First-principles data

PBEsol+DMFT predicts that Pd2CuAl in Fm-3m has a largest lasting moment of a d shell in the paramagnet of 0.019 μB, a largest instantaneous moment of a d shell of 0.661 μB and a mass enhancement of the quasiparticles of 1.012.

PBEsol+DMFT gives BaZnMnO4 in Fmm2 a largest lasting moment of a d shell in the paramagnet of 2.911 μB and a largest instantaneous moment of a d shell of 3.119 μB.

PBEsol+DMFT gives FeInNa2O4 in P2/m, no. 10 a largest lasting moment of a d shell in the paramagnet of 4.749 μB and a largest instantaneous moment of a d shell of 4.772 μB.

PBEsol+DMFT gives Co2LiSi in Fm-3m, no. 225 a largest lasting moment of a d shell in the paramagnet of 0.111 μB, a largest instantaneous moment of a d shell of 1.333 μB and a mass enhancement of the quasiparticles of 1.380.